Computed values

Calculations on Mn4PbSr3O12 [#229] with r²SCAN+U yield a mass per unit volume of 6.63 g/cm3 and an E_compound − E_competing phases of 68 meV per atom.

Calculations on Ir4Ba2B [#216] (no spin) with DFT-r2SCAN yield a ΔEf of -0.3 eV per atom.